{"formula": "Pt2SiGe", "sg": "Pmc21", "xc": "PBE", "average DOS within approximately ±0.4 eV of the Fermi level [states/eV per atom]": 0.251}
{"formula": "alpha-titanium", "case": "neutral oxygen interstitial (O_i), 36-atom cell, from the pure elements", "xc": "r2SCAN", "energy of formation [eV]": -6.2}
{"formula": "A15 Nb3Ga", "sg": "Pm-3n", "case": "In substituting for Ga, 1 in 8", "xc": "PBEsol", "average DOS within approximately ±0.4 eV of the Fermi level [states/eV per atom]": 1.232}
{"formula": "lacunar spinel GaNb4Se8", "case": "neutral gallium interstitial (Ga_i), 26-atom cell", "xc": "GFN1-xTB (tight binding)", "average DOS within approximately ±0.4 eV of the Fermi level [states/eV per atom]": 0.864}
{"formula": "AuHg3SO", "sg": "#25", "xc": "MACE-MPA-0 (machine-learned potential)", "remark": "doubtful: it includes the strain energy of another functional's geometry", "AuHg3O2–AuHg3S2 mixing energy (Pmma endmembers as reference) [meV/atom]": -23.75}
{"formula": "Ti4C3N", "sg": "Pm-3m", "case": "neutral C interstitial, 32-atom cell, from the pure elements", "xc": "PBEsol", "energy of formation [eV]": 3.7}
{"formula": "Ge3C", "sg": "P3m1", "case": "(11-20) surface, 7.3 Å film", "xc": "optB88-vdW", "calculated smallest valence-to-conduction band gap at the same k-point [eV]": 0.465}
{"formula": "alpha-quartz silica(0001)", "sg": "#152", "case": "5.5 Å film", "experiment": "SiO2 (amorphous): electron affinity = 0.9 eV (298 K)", "xc": "PBE", "electron affinity χ [eV]": 4.9}